First-principles data

According to rVV10, OsClBr₃ [Cc, No. 9] has a calculated gap between filled and empty levels of 0.000 eV.
According to hybrid DFT (HSE06), substitutional I on the Te site (site 1 of 3) in Cd₇S₃SeTe₃ [Cm, No. 8] (1/9 substitution) has a calculated gap between filled and empty levels of 0.000 eV.
At the hybrid DFT (HSE06) level, a neutral Co vacancy in CdCoC₂O₆ [R3̄, No. 148] (simulation box of 40 atoms) shows a calculated gap between filled and empty levels of 0.632 eV, a net spin moment of the cell of 7 μB and a largest spin moment on one atom of 3.198 μB.
According to DFT-PBEsol, substitutional Ge on the Si site in ZrPdSi [Pnma, No. 62] (1/8 substitution) has a calculated gap between filled and empty levels of 0.000 eV.
At the HSE06+D3(BJ) level, Sb substituting for S (site 1 of 8) in HfZr2SnS8 [P3m1] (1 in 24) shows a calculated gap between filled and empty levels of 0.000 eV.
According to B3LYP, substitutional Ge on the O site (site 5 of 5) in β-V₂O₅ [P2₁/m, No. 11] (1/20 substitution) has a calculated gap between filled and empty levels of 1.254 eV and a net spin moment of the cell of 4 μB.
At the DFT (r2SCAN) level, Sn substituting for Sb (site 1 of 2) in Ga4PAs2Sb [P3m1] (1 in 6) shows a calculated gap between filled and empty levels of 0.000 eV.
At the DD-r2SCANH level, N substituting for O (site 1 of 3) in MgLa2HfO6 [P21/c] (1 in 24) shows a calculated gap between filled and empty levels of 3.493 eV, a net spin moment of the cell of 1 μB and a largest spin moment on one atom of 0.732 μB.
At the DFT-PBEsol level, substitutional Ni on the Li site (site 1 of 2) in Li₂ZnGeSe₄ [Pc, No. 7] (1/8 substitution) shows a calculated gap between filled and empty levels of 0.016 eV.
At the rVV10 level, substitutional Cl on the Se site (site 2 of 4) in HfSnS₂Se₂ [P3m1, No. 156] (1/16 substitution) shows a calculated gap between filled and empty levels of 0.000 eV.
According to DFT (r2SCAN), neutral In on the Sb site (site 1 of 2) in In₄GaAs₂Sb₃ [I4̄m2, No. 119] (simulation box of 30 atoms) has a calculated gap between filled and empty levels of 0.000 eV.
At the r2SCAN+rVV10 level, a neutral H interstitial in HgZn4Se2Te3 [Cm] (30-atom cell) shows a calculated gap between filled and empty levels of 0.000 eV.
According to RS-DDH, substitutional Mo on the Ta site in Bi₃TaO₇ [C222₁, No. 20] (1/4 substitution) has a calculated gap between filled and empty levels of 1.784 eV and a net spin moment of the cell of 1 μB.
According to optB88-vdW, LuIn₈As₉ [R3m, No. 160] (widely separated impurity pair) has a calculated gap between filled and empty levels of 0.031 eV.
At the DFT (LDA) level, substitutional Bi on the Pb site (site 2 of 3) in MgPb₃Sn₂Se₆ [P3m1, No. 156] (doped with 16.7% bismuth) shows a calculated gap between filled and empty levels of 0.000 eV.
At the r2SCAN+rVV10 level, substitutional Zn on the Pt site in HfPtSi [Pnma, No. 62] (1/8 substitution) shows a calculated gap between filled and empty levels of 0.000 eV.
At the DD-r2SCANH level, a neutral Ge vacancy in Li₂ZnGeO₄ [Pmn2₁, No. 31] (simulation box of 32 atoms) shows a calculated gap between filled and empty levels of 4.803 eV, a net spin moment of the cell of 4 μB and a largest spin moment on one atom of 0.838 μB.
According to DFT (r2SCAN), a neutral S vacancy (site 2 of 5) in Hf₂Ti₂S₅Se₃ [Pm, No. 6] (simulation box of 24 atoms) has a calculated gap between filled and empty levels of 0.000 eV.
According to hybrid DFT (HSE06), substitutional Co on the Ti site in n = 2 Ruddlesden–Popper Sr₃Ti₂O₇ (1/4 substitution) has a calculated gap between filled and empty levels of 1.922 eV, a net spin moment of the cell of 1 μB and a largest spin moment on one atom of 0.949 μB.
At the HSE12 level, substitutional Pb on the In site (site 2 of 2) in In₂Al₄N₅As [P3m1, No. 156] (1/8 substitution) shows a calculated gap between filled and empty levels of 0.000 eV.
At the DFT (LDA) level, a neutral Se vacancy in ordered PbSe₀.₅Te₀.₅ [I4₁/amd, No. 141] (simulation box of 32 atoms) shows a calculated gap between filled and empty levels of 0.000 eV.
At the hybrid DFT (HSE06) level, AlCo₁₅Si₁₆ [R3, No. 146] shows a calculated gap between filled and empty levels of 0.000 eV.
According to AM05, a neutral Ge vacancy (site 5 of 11) in ordered Ge₂.₇₅Si₀.₂₅C [Pm, No. 6] (simulation box of 48 atoms) has a calculated gap between filled and empty levels of 0.000 eV.
At the DFT-PBEsol level, substitutional Te on the Se site (site 1 of 2) in ordered PbS₀.₂₅Se₀.₇₅ [Cmmm, No. 65] (1/12 substitution) shows a calculated gap between filled and empty levels of 0.095 eV.
At the r2SCAN+rVV10+SOC level, substitutional Te on the P site in HgAsP [P3m1, No. 156] (1/9 substitution) shows a calculated gap between filled and empty levels of 0.000 eV.
According to DFT (LDA), a neutral P vacancy (site 1 of 3) in ordered InP₀.₅Sb₀.₅ [Pm, No. 6] (simulation box of 24 atoms) has a calculated gap between filled and empty levels of 0.000 eV.
At the rVV10 level, Rh substituting for W in 2H-WSe2 [P63/mmc] (1 in 8) shows a calculated gap between filled and empty levels of 0.000 eV.
According to hybrid DFT (HSE06), a neutral Si vacancy (site 3 of 11) in Ge3Si11 [Cm] (28-atom cell) has a calculated gap between filled and empty levels of 0.000 eV.
According to DFT (LDA), Cu₄InSb [F4̄3m, No. 216] has a calculated gap between filled and empty levels of 0.000 eV.
At the hybrid DFT (HSE06) level, substitutional Au on the Pb site in PbTi₃O₇ [P2₁/m, No. 11] (1/4 substitution) shows a calculated gap between filled and empty levels of 1.612 eV, a net spin moment of the cell of 1 μB and a largest spin moment on one atom of 0.565 μB.
According to hybrid DFT (HSE06), Cd on a lattice site (site 1 of 2) in ST12 Ge (1/48 substitution) has a calculated gap between filled and empty levels of 0.111 eV.
At the PBEsol+SOC level, Zn substituting for Co in La2CoAlO6 [R-3] (1 in 4) shows a calculated gap between filled and empty levels of 0.000 eV.